Formula; Symmetry; Case; Theory; Remark; Result
tetragonal NbMn4P2(100) slab; P4_2/mnm, No. 136; thickness t = 16.7 Å; MACE-MPA-0 (machine-learned potential); -; surface energy 2.0 J/m²
monoclinic VTaC2(100) slab; C2/m, No. 12; thickness t = 12.9 Å; r²SCAN; -; "mean distance to the nearest neighbour 2.079 Å; distance between the film's outermost nuclei 10.96 Å; shortest distance between two atoms 1.942 Å"
Sb6S4Te5; -; 2D sheet; MS0; doubtful; ionization potential 5.1 eV
WRh8; -; (110)-oriented slab, slab thickness ca. 11 Å, Miller indices {100} in the underlying cubic lattice, Pd substitution at the outermost Rh positions; GGA-PBEsol; -; "mean distance to the nearest neighbour 2.636 Å; height between the outermost atoms 9.545 Å; distance from a replaced site to the nearest atom of the rest of the film 2.673 Å"
rhombohedral SrCaNI(11-20) slab; R-3m, No. 166; thickness t = 9.6 Å; HISS; -; calculated smallest direct gap 2.091 eV
orthorhombic Co2InSn2Pb; Cmmm, No. 65; -; r²SCAN; -; volume 19 Å³ per atom
tetragonal Rh2NiGa3; P4/mmm, No. 123; Zn_Ga (14-fold site), on 1 of 12 sublattice sites; HSE; -; density of states within about 0.4 eV of the Fermi level 0.272 states/eV per atom
rhombohedral Te2As2S; R-3m, No. 166; -; rVV10; without LO-TO splitting; top optical phonon 213 cm⁻¹
monoclinic SnWMoS6; Cm, No. 8; 2D sheet, 1 ML; rev-vdW-DF2; -; ionization potential 5.7 eV
cubic LaPt4Ge12; Im-3, No. 204; neutral C_i, pure-element reservoirs, 34-atom supercell; OFR2; doubtful: it includes the strain energy of another functional's geometry; defect formation energy 2.3 eV
tetragonal Be3ZnO4(100) slab; I-42m, No. 121; thickness t = 8.0 Å; GGA-PBEsol; -; electron affinity 6.4 eV
tetragonal MgPt5Sn; P4/mmm, No. 123; -; TM; -; density of states within about 0.4 eV of the Fermi level 0.637 states/eV per atom